Calculated properties

Tl2In2CrCl6 [C2/m]
functional: r2SCAN+U+rVV10
electron effective mass: 6.80 electron masses

β-Na2S2 [P63/mmc]
functional: DFT (r2SCAN)
electron effective mass: 0.57 electron masses

FrRb2Ag3P2 [R-3m]
functional: r2SCAN+rVV10
electron effective mass: 0.34 electron masses

TiP2S8 [P-4n2]
functional: r2SCAN+rVV10
electron effective mass: 3.10 electron masses

Rb2KNaBr4 [P2/m]
functional: r2SCAN+rVV10
electron effective mass: 0.38 electron masses

CsZn4P3 [P4/mmm]
functional: DFT (r2SCAN)
electron effective mass: 0.25 electron masses

YBiO3 [R3c]
functional: DFT (r2SCAN)
electron effective mass: 0.84 electron masses

Sr2YTaO6 [C2/m]
functional: DFT (r2SCAN)
electron effective mass: 0.78 electron masses

Be2MnF6 [C2/c]
functional: r2SCAN+U
electron effective mass: 0.66 electron masses

CaPbBi2O6 [R3]
functional: DFT (r2SCAN)
electron effective mass: 7.50 electron masses

Fr2SeCl6 [Fm-3m]
functional: r2SCAN+rVV10
electron effective mass: 0.70 electron masses

MgTiSiO5 [Cc]
functional: DFT (r2SCAN)
electron effective mass: 3.10 electron masses

Ca2TeI2 [P-3m1]
functional: r2SCAN+rVV10
electron effective mass: 0.55 electron masses

Ca2PbCl6 [P-31m]
functional: r2SCAN+rVV10
electron effective mass: 1.60 electron masses

Cs2Ge3Cl8 [C2/m]
functional: r2SCAN+rVV10
electron effective mass: 1.50 electron masses

SrPb2GeTe4 [P2/m]
functional: r2SCAN+rVV10
electron effective mass: 0.18 electron masses

ZnMnSeS [R3m]
functional: DFT (r2SCAN)
electron effective mass: 1.10 electron masses

BaTeF6 [P21/c]
functional: DFT (r2SCAN)
electron effective mass: 3.00 electron masses

HgSb2S4 [C2/m]
functional: r2SCAN+rVV10
electron effective mass: 0.40 electron masses

AcMnIO6 [P312]
functional: DFT (r2SCAN)
electron effective mass: 0.64 electron masses

KSrTbBr6 [P-31c]
functional: r2SCAN+rVV10
electron effective mass: 3.50 electron masses

ordered In1.5Al0.5F3 [Fmmm]
functional: DFT (r2SCAN)
electron effective mass: 0.43 electron masses

MnSn2F6 [C2/c]
functional: r2SCAN+U
electron effective mass: 0.85 electron masses

TbMn2O5 [Pbam]
functional: r2SCAN+U
electron effective mass: 4.80 electron masses